HSE06+D3(BJ) run on O dangling bond (backed by one Al and one H) near the interface of amorphous Al2O3 on monolayer WSe2, 0.9 Å into the amorphous Al2O3 from interface 2, total charge 0, reaction: O-H + H′2 → O-H′ + HH′ (remark: one path at one site in one model; an end point may not be fully relaxed; not checked against measurements) finished: EIS − [E(neutral passivated site) + E(H2, gas)] = 0.30 eV, final-state energy relative to the isolated neutral passivated site and gas-phase H2 = 0.30 eV